DFT results

Within r²SCAN+rVV10, Cs3IBr (P2_1/m) is found to have an electric field gradient V_zz at I of -1.10 ×10²¹ V/m², an asymmetry parameter of the electric field gradient at I of 0.59, a magnitude of e²qQ/h at the I site of 18.3 MHz, a maximum iodine nuclear quadrupole resonance (NQR) frequency of 5.17 MHz, an electric field gradient V_zz at Br of 0.52 ×10²¹ V/m² and an asymmetry parameter of the electric field gradient at Br of 0.93. Within r²SCAN+rVV10, PuTl2O2Cl4 (C2/m) is found to have a hole band mass in a direction inclined at 8° to [100] of 1.2 m_e, a m* of holes at 8° from the normal to (001) of 2.4 m_e and a b-axis hole effective mass of 4.1 m_e. Pd4Sr2Ge3P (P-4m2) was studied in r2SCAN, where its unscreened intraband plasma energy equals 4.49 eV, its minimum Drude plasma frequency over polarization directions equals 2.57 eV, its lowest plasmon energy equals 12.44 eV, its plasmonic quality factor −ε_1/ε_2 at 633 nm equals 0.87, its solar absorptivity of the opaque material equals 36 % and its luminous transmittance of a 10 nm thick film equals 42 %. Within r²SCAN+rVV10, RbKAl2Br8 (R-3) is found to have an electron effective mass m* of 0.38 m_e.